{"formula": "interstitial carbon impurity at the [1-10]-axis Σ9 (221) symmetric tilt boundary in RuAl (CsCl prototype)", "case": "1.25 solute atoms per nm²", "xc": "PBEsol", "remark": "not checked against measurements", "lowest segregation energy relative to the same kind of site in bulk RuAl (negative if bound) [eV]": -0.97}